First-principles data

formula; space group; case; functional; remark; energy of formation [eV/atom]
RhGeTe; No. 61; -; DFT (r2SCAN); -; -0.52
Ga3In3STe5; No. 8; sheet, number of layers: 1; SOGGA; doubtful: it includes the strain energy of another functional's geometry; -0.26
ordered Pt2Ge0.2Si0.8; No. 12; -; r2SCAN+SOC; doubtful: it includes the strain energy of another functional's geometry; -0.66
Nb2Ta2SeS11; No. 6; -; r2SCAN+rVV10; doubtful: it includes the strain energy of another functional's geometry; -1.01
AlGa2AsTe3; No. 8; -; MS0; doubtful: it includes the strain energy of another functional's geometry; -0.37
LiH3Si2O6; Fdd2; -; DFT (LDA); doubtful: it includes the strain energy of another functional's geometry; -2.37
Ti4SbN2S; No. 187; -; hybrid DFT (HSE06); doubtful: it includes the strain energy of another functional's geometry; -1.40
NiCo2Ti2Si4; No. 164; -; DFT (LDA); doubtful: it includes the strain energy of another functional's geometry; -0.65